As + Ru system (two neutral atoms in free space), μ < 0 if Ru is δ−, lowest-energy electronic solution found; scalar-relativistic r2SCAN; μ at 0.3 Å separation -3.27 D; μ at 0.35 Å separation -0.71 D; μ at 0.4 Å separation -0.31 D; μ at 0.45 Å separation 1.56 D; μ at 0.5 Å separation -1.26 D; μ at 0.6 Å separation -2.42 D